HSE06 run on (100)-oriented orthorhombic antimony oxysulfide surface [Cmc21, No. 36], d_slab = 7.7 Å (remark: doubtful: the cells may differ in a second way, such as a distortion that only some of them made, so their differences needn't come from the stated change) finished: ionization energy = 5.78 eV
mTASK run on (11-20)-oriented trigonal GaBN2 surface [P3m1, No. 156], d_slab = 7.2 Å finished: ionization energy = 5.01 eV
BEEF-vdW run on (100)-oriented monoclinic Cd2Cu2Ba2S5 surface [C2/m, No. 12], d_slab = 6.6 Å finished: ionization energy = 3.67 eV
HSE06 run on TlNiO3 [Pnma], (001) surface, 7.8 Å film finished: ionization energy = 6.89 eV
MVS run on (010)-oriented monoclinic SnSi8C surface [Cm, No. 8], d_slab = 3.7 Å finished: ionization energy = 5.54 eV
PBEsol run on (010)-oriented monoclinic In2Rb2As2O surface [C2/m, No. 12], d_slab = 4.3 Å finished: ionization energy = 2.67 eV
r2SCAN run on (11-20)-oriented rhombohedral ThBaSb2 surface [R-3m, No. 166], d_slab = 11.5 Å finished: ionization energy = 3.53 eV
r2SCAN run on CsPb2F5 [I4/mmm], (100) surface, 4.7 Å film (remark: doubtful: the cells may differ in a second way, such as a distortion that only some of them made, so their differences needn't come from the stated change) finished: ionization energy = 6.19 eV
HISS+SOC run on TaOsSb, (110) film, about 13 Å thick (on the ordered crystal's own axes) finished: ionization energy = 4.41 eV
HSE06 run on (10-10)-oriented hexagonal Ca3STe2 surface [P63/mmc, No. 194], d_slab = 7.3 Å (remark: doubtful: the cells may differ in a second way, such as a distortion that only some of them made, so their differences needn't come from the stated change) finished: ionization energy = 4.36 eV
r2SCAN run on orthorhombic ordered W0.5Mo0.5Te2 [Cmm2, No. 35], two-dimensional crystal, 3-layer slab finished: ionization energy = 4.93 eV
WC run on ordered AuBr0.5I0.5, two-dimensional crystal (remark: doubtful) finished: ionization energy = 4.50 eV
PBEsol+D3 run on monoclinic InSbS2Se [P21/m, No. 11], two-dimensional crystal, 1L finished: ionization energy = 5.46 eV
r2SCAN run on GdNbO4 [I41/a], (101) surface, 14.2 Å film finished: ionization energy = 5.68 eV
PBEsol run on PtHf2Se3Te3, two-dimensional crystal (remark: doubtful) finished: ionization energy = 4.72 eV
HISS run on (10-10)-oriented rhombohedral scandium sesquitelluride surface [R-3, No. 148], d_slab = 8.1 Å finished: ionization energy = 5.66 eV